Simulation summary

* adsorbed-state dissociation Hf(N(CH3)2)(NH3)* → Hf(NH3)* + N(CH3)2* on HfN(100) terminated by both Hf and N: rev-vdW-DF2 (remark: the program warned about an electronic state) length of the breaking Hf-N bond in the transition state 3.31 Å, abs(ν_imag) at the TS, rigid slab 121 cm⁻¹, net Bader charge of the adsorbate at the transition state -0.26 e, ΔE_ZPE‡ for the forward reaction -0.03 eV